Formula & Case & Functional & Remark & Transition level above valence band of 4H-SiC (-1/-2) [eV] \\
\hline
interstitial C atom close to the interface between SiO2 and 4H-SiC(11-20) & amorphous SiO2 side of interface 2, depth 4.6 Å, bound to 1 O and 1 Si in the +2 charge state, 1 O and 2 Si in the -2 state & TASK & one site in one model; one charge is only metastable; not converged with the cell's size; the same calculation in HSE06 missed its lab check & 3.28 \\